monoclinic Ca₂Sn₂Bi₃ in No. 12 by r2SCAN+rVV10 → Im ε_inter at ħω = 0.5 eV 28, Im ε_inter at ħω = 0.75 eV 19, Im ε_inter at ħω = 1 eV 18, Im ε_inter at ħω = 1.25 eV 17, Im ε_inter at ħω = 1.5 eV 24, Im ε_inter at ħω = 2 eV 23
orthorhombic MgZnV₄O₁₀ in No. 38 by r2SCAN+U → energy above the convex hull 25 meV atom⁻¹, density ρ 3.71 g/cm^3
rhombohedral Bi₆PuO₁₂ in No. 148 by r2SCAN shifted to the HSE06 gap → refractive index perpendicular to the c axis at 589 nm 2.29, nc(589 nm) 2.35
tetragonal La₂Rh₄SnGe₃ in No. 115 by r2SCAN → bulk modulus 136 GPa